DFT results

Within PET-MAD-S 1.6 (machine-learned potential), Hg4Cd2SeTe5 (space group Cm) is found to have a formation energy of -0.35 eV/atom.

Within r²SCAN, H4CoNBr3 (space group P63) is found to have a formation energy of -0.66 eV/atom.

IrOBr (space group Pmmn) was studied in r2SCAN+D3(BJ), where its formation energy equals -0.42 eV/atom.

Cs2AgAuCl5F (space group Fmm2) was studied in HSE06, where its formation energy equals -1.28 eV/atom.

Within r²SCAN, Fe5Al4Ge (space group P4/mmm) (remark: doubtful) is found to have a formation energy of -0.08 eV/atom.

Within rev-vdW-DF2, WOBr2I2 (space group P1) is found to have a formation energy of -1.04 eV/atom.

Within PBEsol, In3Al2Sb3As2 (space group Cm) is found to have a formation energy of -0.15 eV/atom.

AuInSb (space group I4mm) was studied in MS-B86bl (remark: doubtful: it includes the strain energy of another functional's geometry), where its formation energy equals 0.02 eV/atom.

Y3Mn3Zn2N2 (space group R-3m) was studied in r²SCAN, where its formation energy equals -0.53 eV/atom.

Li2YScS4 (space group P2/m) was studied in PBEsol, where its formation energy equals -1.88 eV/atom.

Zr2Sn (space group P63/mmc) was studied in AM05 (remark: doubtful: it includes the strain energy of another functional's geometry), where its formation energy equals -0.55 eV/atom.

Within MS2, Sc2CuAlO5 (space group P3m1) (remark: doubtful: it includes the strain energy of another functional's geometry) is found to have a formation energy of -2.65 eV/atom.